Q: What does optB88-vdW//r²SCAN+rVV10 give for RuO4 adsorbed on a full inhibitor layer of CF3COOH (bound by CF3COOH → C2O2F3* + ½ H2; 6.1 per nm²), less one molecule per cell, on bare Cu(111) (1.48 nm² cell) (remark: not checked against measurements; the inhibitors move aside, over an unknown barrier)?
A: The adsorption energy of the intact molecule, negative when bound is -2.61 eV.

Q: What does DFT-r2SCAN give for interstitial Ir in amorphous W2N (initial guess: largest voids, structure relaxed, mean across sites) (remark: not checked against measurements; a learned potential made the glass; the glass settled further at some sites)?
A: The dissolution energy relative to bulk Ir is 0.21 eV.

Q: What does r²SCAN+rVV10 give for hexafluorobutadiene adsorbed on bare rutile TiO2(110) (not dissociated, surface concentration 0.87E14 cm-2) (remark: the gap nearly closes, so it's sensitive to the cell and method)?
A: The surface distortion energy is 5.04 eV, the adsorbate distortion energy is 3.21 eV, the interaction energy of the deformed adsorbate and surface is -9.84 eV and the nonlocal dispersion component of E_ads is -0.58 eV.

Task: estimate the r²SCAN molecular dynamics result for a recoiling O atom in HfO2 (monoclinic baddeleyite structure, axes a < b < c, β = 99°, bonded to 3 Hf, 192-atom cell at 0 K, kicked along [0.79 -1 0.68], 33° from pointing at a bonded neighbour, on a line that passes 1.0 Å from the O atom 2.6 Å ahead, one trajectory after a recoil of 29.7 eV).
Answer: potential energy relative to the perfect crystal at 2.97 fs 3.90 eV, potential energy relative to the perfect crystal at 4.18 fs 8.14 eV, potential energy relative to the perfect crystal at 5.44 fs 12.61 eV, potential energy relative to the perfect crystal at 8.34 fs 10.91 eV, potential energy relative to the perfect crystal at 12.16 fs 8.23 eV and potential energy relative to the perfect crystal at 18.36 fs 11.85 eV

Q: What does ωB97M-V/SMD//B3LYP-D4 give for the aqueous cleavage of the Si-O bond of Si(OH)3-OAl(OH)2(H2O) (a cluster model of a silicate of Al) by water (3 further explicit waters, in pure water, associative path) (remark: this method missed its lab check; the metal has fewer neighbors than in many solids, so may react far more easily than its film; the metal may hold too few waters; forms with a further bridge, which can be much lower, were left out)?
A: The free energy of activation ΔG_act (25 °C, max. rise from reactants or any prior minimum) is 83.3 kJ/mol and the log10(k_Eyring/s⁻¹) per bond at 25 °C in pure water is -1.8.

Q: What does DFT-PBEsol give for a random distribution of H on the N sublattice of Ta2N (tantalum heminitride) in P-3m1 (36% of N sites, equivalent to 12.1 per 100 total lattice sites) (remark: a cell changed shape, which a film might not allow)?
A: The typical H–H NN distance is 2.88 Å, the typical interatomic distance from hydrogen to the closest nitrogen atom is 2.93 Å, the typical interatomic distance from hydrogen to the closest tantalum atom is 2.04 Å, the typical N–N NN distance is 2.97 Å, the typical interatomic distance from nitrogen to the closest tantalum atom is 2.11 Å and the typical Ta–Ta NN distance is 2.82 Å.

Q: What does HSE06 + transition-state theory with r²SCAN prefactors give for O vacancy in low-density a-InGaZnO4 (density 5.53 g/cm³) (simulation cell of 168 atoms, sample ID 2) (remark: a learned potential made the glass; not checked against measurements)?
A: The common logarithm of the defect's effective diffusion coefficient in cm² s⁻¹, 100 °C, EF = EC, trapping at charge 0 included is -23.2, the common logarithm of the defect's effective diffusion coefficient in cm² s⁻¹, 200 °C, EF = EC, trapping at charge 0 included is -18.8, the common logarithm of the defect's effective diffusion coefficient in cm² s⁻¹, 300 °C, EF = EC, trapping at charge 0 included is -16.0 and the common logarithm of the defect's effective diffusion coefficient in cm² s⁻¹, 400 °C, EF = EC, trapping at charge 0 included is -14.0.

Q: What does LC-ωPBE-D3(BJ)/SMD//B3LYP-D4 give for HO2⁻-mediated Ge–Ge bond oxidation of the Ge model cluster Ge(OH)3–GeH3 in water (explicit solvation by 3 extra waters, 1 molar etchant, oxidation in more than one elementary step) (remark: this method missed its lab check)?
A: The ΔG(separated reactants → reactant complex) at 25 °C is 9.7 kJ/mol, the free energy of the Ge–O bond-forming transition state TS1 relative to the isolated reactants at 25 °C is 32.1 kJ/mol, the G(adduct intermediate) − G(separated reactants) at 25 °C is 12.6 kJ/mol, the ΔG‡ of TS2 measured from the separated reactants at 25 °C (Ge–O formation with Ge–Ge and O–O scission and 2 H transfers) is 101.8 kJ/mol and the free energy of the product complex with respect to the isolated reactants at 25 °C is -362.4 kJ/mol.

Q: What does PBEsol ΔSCF on r²SCAN+rVV10 geometries give for an N atom (in Br2H2HfN; bonded to 2 H and Hf; accepting an H bond from O) of the adsorbed product of the step O-HfBr3* + NH3 → O-HfBr2(NH2)* + HBr (earlier: HfBr4 binds at O-H and loses Br as HBr) on α-cristobalite SiO2(101) with 4.9 single silanols per nm² (coverage 0.61 per nm²) (remark: not checked against measurements; the product may have lower forms)?
A: The N 1s chemical shift referenced to the nitrogen atom bonded to 3 H in the free NH3 molecule is -1.59 eV.

Task: estimate the a collision-limit estimate on r²SCAN-D4//PBE0-D3(BJ) result for the gas-phase reaction Ti(NMe2)(OiPr)3 → Ti(NMe2)(OiPr)2 + OiPr (remark: not checked against measurements).
Answer: upper bound on log10(k∞/s⁻¹) at 200 °C -25.1, upper bound on log10(k∞/s⁻¹) at 300 °C -17.1 and upper bound on log10(k∞/s⁻¹) at 400 °C -11.5

Task: estimate the RPBE//r²SCAN+rVV10 result for the reaction Cl(g) → Cl(surface) on Cl adsorbed on clean Pt(110), coverage 1.1 nm⁻² (0.87 nm^2 surface supercell) (remark: r2SCAN+rVV10 missed its lab check; its electronic state is in doubt; r2SCAN+rVV10's magnetism here may be an artefact).
Answer: average ΔE of reaction over the coverage range from zero to the present coverage -2.89 eV

Q: What does HSE06 + Boltzmann transport with a constant mean free path give for PtLuGe in Pnma (r²SCAN meta-GGA geometry, axes labelled c, a, b from longest to shortest) (remark: not checked against measurements)?
A: The three-axis average of the transverse orbital MR at a field-mean free path product of 100 T nm is 2.2 %, the three-axis average of the transverse orbital MR at a field-mean free path product of 1000 T nm is 46 %, the orbital Δρ/ρ (B ∥ I, three-axis average, Bℓ = 100 T nm) is 1.3 % and the orbital Δρ/ρ (B ∥ I, three-axis average, Bℓ = 1000 T nm) is 24 %.

Task: estimate the r²SCAN+rVV10 result for monoclinic (P21/c) Hf0.5Zr0.5O2 with Ca on 3.12% of the cation sites and compensating vacancies on 1.56% of the O sites (clamped to the polar phase's (001) plane at -1% biaxial strain, in its own lowest orientation, one quasi-random Zr16Hf15CaO63 cell).
Answer: effective number of nearest neighbors of Ca 5.8, mean bond length of calcium atoms 2.260 Å, effective number of nearest neighbors of Hf 6.6, mean bond length of hafnium atoms 2.114 Å, effective number of nearest neighbors of Zr 6.6 and mean bond length of zirconium atoms 2.128 Å

Q: What does DFT-HSE06 give for O vacancy with added F near the amorphous HfO2/amorphous In3GaZn2O8 interface (z = 5.1 Å into amorphous HfO2, with z = 0 at interface 1) (remark: one site in one model; the defect moves or rebonds away from this site; a lower structure may be missing; not checked against measurements)?
A: The energy change on passivation, atoms exchanged with F2 molecules, Fermi level at midgap of amorphous In3GaZn2O8 (negative if exothermic) is -3.49 eV and the passivation reaction energy at the midgap Fermi level of amorphous In3GaZn2O8, HF consumed and 1/2 H2 formed (negative if exothermic) is -0.58 eV.

Q: What does rev-vdW-DF2 give for adsorbed MoCl5 on bare Mo(110) (coverage 0.89 per nm², reacted: split into MoCl (on Mo) and 4 × Cl (on Mo), 4 Mo-Cl bonds opened) (remark: the same calculation in r2SCAN+rVV10 missed its lab check; other products may be lower)?
A: The reactive adsorption energy from the gas (negative if exothermic) is -8.24 eV.

Task: estimate the DD-RSH-CAM + a hydrogenic model with r²SCAN's band mass result for P on Sn's site in rutile SnO2 in P42/mnm (remark: the host's gap may be too wide; this method missed its lab check).
Answer: ε(+1/0) − Ev 4.12 eV and Ec − ε(+1/0) 0.03 eV

Q: What does ωB97M-V//ωB97X-D3(BJ) give for the SiF3 + H channel of gas-phase SiHF3 dissociation (remark: not checked against measurements)?
A: The D_0 is 4.28 eV.

Q: What does HSE06-D3(BJ)//r²SCAN+rVV10 give for the reaction H* + H* → H2(g) (recombinative desorption) at two bonded surface atoms (Al-H and N-H) on otherwise clean AlN(10-10) (1.23 nm² cell) (remark: r2SCAN+rVV10 missed its lab check on barriers)?
A: The activation energy barrier (Ea) is 1.94 eV and the backward barrier from the adsorbed products is 0.44 eV.

Q: What does DFT-PBEsol give for a random distribution of Al on the Os sublattice of AlOs in Pm-3m (12% of Os sites, equivalent to 6.1 per 100 total lattice sites)?
A: The N(EF) is 0.56 states/(eV atom).

Q: What does TASK give for the hydrogen interstitial (H_i) in the vicinity of the interface between HfO2/SiO2 and Si0.75Ge0.25(001) coherently strained to silicon (bottom (001) Si0.75Ge0.25/SiO2 interface #4, site 0.4 Å into Si0.75Ge0.25, 2-fold coordinated to Si at q = +1, 1-fold to Si at q = -1) (remark: one site in one model; shallow levels aren't counted)?
A: The most stable defect charge state with the Fermi energy at the valence-band maximum of Si0.75Ge0.25 is 1 e and the charge state with the lowest formation energy for EF at the CBM of Si0.75Ge0.25 is -1 e.

Task: estimate the r²SCAN ΔSCF on r²SCAN+rVV10 geometries result for a C atom (bonded to 2 H, C and Al; one of 3 alike) of gaseous triisobutylaluminium (Al(iBu)3) (gas phase, single molecule) (remark: its lab check passed, but lacked some of these elements).
Answer: C 1s core-electron binding energy (CEBE) relative to vacuum after calibration to a single measured line 288.94 eV, C 1s chemical shift referenced to the carbon atom bonded to 4 H in the free CH4 molecule -1.90 eV, initial-state part of BE(C 1s) − BE(1s of C bonded to 4 H in CH4 gas) -0.44 eV and screening contribution to the C 1s binding energy shift with respect to C bound to 4 H atoms in gaseous CH4 -1.46 eV

Q: What does DFT-r2SCAN give for wurtzite GaN with 25% Ca and 25% Zr on the cation sublattice (stress-free, single Ga24Ca12Zr12N48 special quasirandom structure, collective polarization reversal through the hexagonal-BN-like intermediate) (remark: not checked against measurements)?
A: The ΔEsw (switching barrier) is 136.2 meV per formula unit, the ΔE between final and initial polarization states, E_final − E_initial, with dopants kept on their original sites is -2.5 meV per formula unit and the c-axis spontaneous polarization, half the polarization change on switching is 96.5 μC cm⁻².

Task: estimate the r²SCAN+rVV10 result for Al,Si-codoped polar orthorhombic (Pca2_1) Hf0.5Zr0.5O2 with Al on 12.5% and Si on 6.25% of the cation sites and compensating vacancies on 3.12% of the O sites (σ = 0, Hf13Zr13Al4Si2O62 SQS (one configuration), monodomain, direction 1 = longest axis, direction 3 = +P defined from the fluorite structure) (remark: not checked against measurements; the polar phase is strongly distorted).
Answer: C44 56 GPa, C55 21 GPa and C66 86 GPa

Task: estimate the DFT-r2SCAN result for an In atom (bonded to 5 O and 1 H; to 5 O without the defect; 1.98 Å from the defect) at an O vacancy holding two H (charge 0; as two H on metals; the missing O was bonded to 3 In and 1 Zn; nearest metals Zn at 1.9 Å, In at 2.1 Å, In at 2.2 Å, In at 2.7 Å and Zn at 3.2 Å) in amorphous In-Zn oxide (In:Zn = 1:1) (remark: such values missed their lab check, which had only other elements; a learned potential made the glass).
Answer: ¹¹⁵In C_Q 237 MHz and EFG tensor asymmetry 0.15